DFT results

[r2SCAN] A15 Mo₃Ge, Mg_{Ge} defect, sublattice concentration 1/8: substitution energy = 1.22 eV
[HSE06] monoclinic SnGe₅SeTe₅ (space group Pm, no. 6), Ga_{Sn} defect, sublattice concentration 1/4 (remark: doubtful: it includes the strain energy of another functional's geometry): substitution energy = 0.16 eV
[r2SCAN+SOC] CdHg3Zn4Te8 (space group Pmm2), Al substituting for Hg (site 2 of 2), 1 in 6 (remark: doubtful: it includes the strain energy of another functional's geometry): substitution energy = 0.26 eV
[HSE06] Fe2AgS3 (space group Cmce), N substituting for S (4-fold site), 1 in 12 (remark: doubtful: the cells may be in different spin or electronic states, so their differences needn't come from the stated change): substitution energy = 1.77 eV